First-principles data

At the SCAN level, Hf2BSe (P63/mmc) (fixed Hf2CSe cell) shows a density of states within about 0.2 eV of the Fermi level of 0.377 states/eV per atom.

At the BEEF-vdW level, intermetallic Ni3In2Bi (P-6m2) (remark: doubtful) shows a density of states within about 0.2 eV of the Fermi level of 0.474 states/eV per atom.

According to BEEF-vdW, B19 TiPd has a density of states within about 0.2 eV of the Fermi level of 1.319 states/eV per atom and a mean Fermi velocity of 2.744 10⁵ m/s.

According to PBEsol, SrMgCuSi2 (I-4m2) has a density of states within about 0.2 eV of the Fermi level of 0.236 states/eV per atom, a shear modulus (Hill average) of 50.48 GPa, a Young's modulus (Hill average) of 122.2 GPa, an elastic constant C11 of 123.7 GPa, an elastic constant C12 of 40.54 GPa and an elastic constant C13 of 40.69 GPa.

According to HSE06, the copper oxide CuO (P42/mmc) ((100)-plane biaxial strain: +4.5%) has a density of states within about 0.2 eV of the Fermi level of 0.406 states/eV per atom, a mean Fermi velocity of 3.333 10⁵ m/s, an energy relative to the unstrained cell of 30.99 meV/atom and a mean in-plane stress, positive in tension of 8.501 GPa.

According to HSE03, the molybdenum gallium carbide Mo2GaC (R3m) has a density of states within about 0.2 eV of the Fermi level of 0.406 states/eV per atom and a mean Fermi velocity of 5.446 10⁵ m/s.

At the OFR2 level, intermetallic TiCd2 (P4/nmm) (remark: doubtful) shows a density of states within about 0.2 eV of the Fermi level of 0.625 states/eV per atom.

According to HSE06, TiAu2 (I4/mmm) has a density of states within about 0.2 eV of the Fermi level of 0.313 states/eV per atom, a spin polarisation near the Fermi level of 31.89 % and a largest spin moment on one atom of 0.732 μB.

At the HSEsol level, the indium silicide In2Si (I4/mcm) (fixed In2Al cell) shows a density of states within about 0.2 eV of the Fermi level of 0.495 states/eV per atom.

According to r²SCAN+D3(BJ), AuGaSSe (R3m) (fixed InGaSSe cell) has a density of states within about 0.2 eV of the Fermi level of 0.560 states/eV per atom.

At the r2SCAN level, BaCdCu2Zn (I-4m2) shows a density of states within about 0.2 eV of the Fermi level of 0.472 states/eV per atom.

According to mBEEF, ordered W0.25Mo0.75 (Immm) has a density of states within about 0.2 eV of the Fermi level of 0.528 states/eV per atom and a mean Fermi velocity of 7.491 10⁵ m/s.

According to PBEsol, B2 NiAl has a density of states within about 0.2 eV of the Fermi level of 0.416 states/eV per atom and a mean Fermi velocity of 6.968 10⁵ m/s.

According to LDA, MoVS3Te (P3m1) has a density of states within about 0.2 eV of the Fermi level of 0.454 states/eV per atom, a spin polarisation near the Fermi level of -35.05 % and a largest spin moment on one atom of 0.533 μB.

According to HSE06+D3(BJ), the hafnium vanadium tin sulfide HfVSnS6 (R3) has a density of states within about 0.2 eV of the Fermi level of 0.245 states/eV per atom.

At the PBEsol level, the zirconium bismuth selenide ZrBiSe (Immm) shows a density of states within about 0.2 eV of the Fermi level of 0.223 states/eV per atom, a shear modulus (Hill average) of 21.45 GPa, a Young's modulus (Hill average) of 58.86 GPa, a Poisson's ratio (Hill average) of 0.372, a longitudinal speed of sound in a polycrystal of 3.470 km/s and a transverse speed of sound in a polycrystal of 1.567 km/s.

At the LAK level, intermetallic FePdPt2 (P4/mmm) shows a density of states within about 0.2 eV of the Fermi level of 0.556 states/eV per atom and a largest spin moment on one atom of 3.571 μB.

According to r2SCAN, intermetallic V4NiZn (P4/mmm) has a density of states within about 0.2 eV of the Fermi level of 0.911 states/eV per atom.

According to LDA, intermetallic Pb7Sn3 (C2/m) ((001)-plane biaxial strain: -1%) has a density of states within about 0.2 eV of the Fermi level of 0.489 states/eV per atom.

At the HSE06 level, Ba2ErTaO6 (Fm-3m) (remark: doubtful: the run may have ended in a false, metastable or unconverged electronic or spin state) shows a density of states within about 0.2 eV of the Fermi level of 0.812 states/eV per atom and a spin polarisation near the Fermi level of -100 %.

According to HSE06, ordered W0.5Mo0.5Si0.5Ge1.5 (Cm) has a density of states within about 0.2 eV of the Fermi level of 0.076 states/eV per atom.

At the PBEsol level, the palladium selenide Pd4Se (P-421c) (+3.6% [001] uniaxial strain) shows a density of states within about 0.2 eV of the Fermi level of 0.454 states/eV per atom, an energy relative to the unstrained cell of 4.620 meV/atom and a uniaxial stress, positive in tension of 2.472 GPa.

At the HSE06 level, the strontium iridium palladium nitride Sr2IrPdN2 (Pmmm) shows a density of states within about 0.2 eV of the Fermi level of 0.309 states/eV per atom.

At the r²SCAN+D3(BJ) level, LaZr3 (Pmm2) shows a density of states within about 0.2 eV of the Fermi level of 1.161 states/eV per atom and a mean Fermi velocity of 2.918 10⁵ m/s.

At the HSE06 level, intermetallic ZrCu4Al (F-43m) shows a density of states within about 0.2 eV of the Fermi level of 0.438 states/eV per atom.

According to r2SCAN, the hafnium tungsten titanium silicide HfWTi2Si4 (Pm) (fixed HfZrTi2Si4 cell) has a density of states within about 0.2 eV of the Fermi level of 0.517 states/eV per atom.

At the HISS level, LuZnGa5 (P4/mmm) shows a density of states within about 0.2 eV of the Fermi level of 0.254 states/eV per atom.

According to r²SCAN+rVV10, Si5C (P3m1) (-1.6% biaxial strain in the (0001) plane) has a density of states within about 0.2 eV of the Fermi level of 0.109 states/eV per atom, an energy relative to the unstrained cell of 5.558 meV/atom and a mean in-plane stress, positive in tension of -3.320 GPa.

At the vdW-DF level, Cu3Au-type Mg3In shows a density of states within about 0.2 eV of the Fermi level of 0.421 states/eV per atom and a mean Fermi velocity of 10.80 10⁵ m/s.

According to WC, BiInSb2S6 (Imm2) (remark: doubtful: it relaxed to a cell whose proportions differ from the given one's by over 8%) has a density of states within about 0.2 eV of the Fermi level of 0.404 states/eV per atom.

According to PBEsol, intermetallic TiRuNiAl (F-43m) (remark: doubtful: the average over energy may be far from the value at the Fermi level itself, and can even change the other way) has a density of states within about 0.2 eV of the Fermi level of 0.734 states/eV per atom.

According to rev-vdW-DF2, Ti4IrZn3 (P4/mmm) has a density of states within about 0.2 eV of the Fermi level of 0.837 states/eV per atom.